According to rev-vdW-DF2, V6MoAl in Pm-3, cubic has a density of states within about 0.4 eV of the Fermi energy of 1.090 states/eV per atom.

At the LDA level, a neutral O interstitial in Ir7Pt in Fm-3m, cubic (32-atom cell, Pt-rich) (remark: doubtful: it includes the strain energy of another functional's geometry) shows a formation enthalpy of 1.78 eV.

At the rVV10 level, a vanadium atom occupying an As lattice site (3-fold site) in As2Se3 in C2/m, monoclinic (1 in 12) shows a net spin magnetization integrated over the cell of 2 μB and a largest atomic spin magnetic moment of 1.707 μB.

At the r2SCAN+D3(BJ) level, a Ti atom occupying a Bi lattice site (next to 3 S and 3 Te) in Bi2S2Te in R3m, rhombohedral (1 in 14) (remark: doubtful: the moment doesn't fit the electron count, so bands are partly filled on this k-mesh) shows a theoretical largest gap near EF of 0.837 eV and a theoretical HOMO-LUMO energy gap ΔEHL of 0.000 eV.

According to mBEEF, Y3PdAl3Si2 (10-10) in P-62m, hexagonal (17.8 Å film) has a density of states within about 0.2 eV of the Fermi energy of 0.342 states/eV per atom.

According to r2SCAN, Na2UO3 (010) in C2/m, monoclinic (15.3 Å film) has a net magnetic moment μ of 0.33 μB/atom.

At the TASK level, Y2CuGeBi in P63/mmc shows a density of states within about 0.4 eV of the Fermi energy of 0.169 states/eV per atom.

According to HSE06, a neutral vacant Nb site in Sr2LaNbN4 in Pmn21, orthorhombic (32-atom cell) (remark: doubtful: differences from other cells or methods may come from unequal k-meshes, smearings or other settings) has a largest atomic spin magnetic moment of 1.576 μB.

At the r2SCAN level, Heusler ScNi2Al shows a density of states within about 0.4 eV of the Fermi energy of 0.613 states/eV per atom.

At the HISS level, SrPb2Se3 in C2/m, monoclinic shows a theoretical electronic band gap of 1.71 eV.

At the r2SCAN level, a Zn atom occupying a Mn lattice site (6-fold site) in FeMn2S4 in Cm, monoclinic (1 in 8) shows a density of states within about 0.4 eV of the Fermi energy of 0.286 states/eV per atom, a spin polarisation of the electronic states near the Fermi level of 23.11 %, a net spin magnetization integrated over the cell of 0.800 μB and a largest atomic spin magnetic moment of 4.158 μB.

At the vdW-DF2 level, ZrSe5 in Cmcm, orthorhombic shows an atomic volume of 29.8 A^3/atom.

At the r2SCAN level, a Ta atom occupying a Ti lattice site in Ti2Co3Al in Cmmm, orthorhombic (1 in 8) shows a substitution energy E_sub of 0.57 eV.

At the PBEsol level, Nb5Cu (110) in P4/mmm, tetragonal (9.3 Å film) shows a density of states within about 0.2 eV of the Fermi energy of 1.074 states/eV per atom.

At the r2SCAN level, a Re atom occupying an Al lattice site in rhombohedral LaAlO3 in R-3c, rhombohedral (1 in 8) shows a cell parameter a of 5.447 Å, a unit-cell edge length c of 13.06 Å, a doped-site bond distance d_avg, averaged over the 6 nearest neighbours of 2.040 Å and a volume change per atom of 2.612 %.

According to PBEsol, Bi substituting for P (6-fold site) in WP2 in C2/m (1 in 24) has a substitution energy E_sub of 3.21 eV.